First-principles data

With r2SCAN-D4//ωB97X-D3(BJ), we obtain for the gas-phase oxidative addition RhH(PF3)3 + H2O → RhH2(OH)(PF3)3 (remark: the same calculation in ωB97M-V missed its lab check on activation energies) an enthalpic barrier at 298 K from infinitely separated reactants along the singlet reaction path of 102.1 kJ/mol.

Calculations on the gas-phase ligand exchange PtH(CH3)2Cp + SiH4 → PtH2(CH3)Cp + SiH3CH3 with PW6B95-D3(BJ)//ωB97X-D3(BJ) (remark: not checked against measurements) yield an enthalpic barrier at 298 K from infinitely separated reactants along the singlet reaction path of 186.3 kJ/mol.

With ωB97M-V//ωB97X-D3(BJ), we obtain for the gas-phase ligand exchange SiH3OCH3 + AlH3 → SiH4 + AlH2(CH3O) (remark: not checked against measurements) an enthalpic barrier at 298 K from infinitely separated reactants along the singlet reaction path of -45.1 kJ/mol.

Calculations on the gas-phase reaction PtCl₂(CO)₂ + CH₃CH₂OH → Pt(CH₃CH₂O)Cl(CO)₂ + HCl with r2SCAN-D4//ωB97X-D3(BJ) (remark: the same calculation in ωB97M-V missed its lab check on activation energies) yield an enthalpic barrier at 298 K from infinitely separated reactants along the singlet reaction path of 93.1 kJ/mol.

Calculations on the gas-phase oxidative addition RhH(PF3)3 + Si2H6 → RhH(SiH3)2(PF3)3 with ωB97M-V//ωB97X-D3(BJ) (remark: this method missed its lab check on activation energies) yield an enthalpic barrier at 298 K from infinitely separated reactants along the singlet reaction path of -2.2 kJ/mol.

Calculations on gas-phase ligand exchange between WCl₅ and GeH₄ to form WHCl₄ and GeH₃Cl with ωB97M-V//ωB97X-D3(BJ) (remark: not checked against measurements; strong spin-orbit coupling is left out) yield a Δ‡H at 298 K (doublet PES, referenced to separated reactants) of 66.9 kJ/mol.

With ωB97M-V//ωB97X-D3(BJ), we obtain for the gas-phase protolysis SiCl(CH3)(OCH3)2 + CH3OH → SiCl(OCH3)3 + CH4 (remark: this method missed its lab check on activation energies) an enthalpic barrier at 298 K from infinitely separated reactants along the singlet reaction path of 152.6 kJ/mol.

Calculations on the gas-phase abstraction Ir(cod)Cp + H → Ir(cyclo[CH2CH2CHCHCH2CHCHCH])Cp + H2 (cod: 1,5-cyclooctadiene) with PBE0-D3(BJ)//ωB97X-D3(BJ) (remark: the same calculation in ωB97M-V missed its lab check on activation energies) yield a Δ‡H at 298 K (doublet PES, referenced to separated reactants) of 0.9 kJ/mol.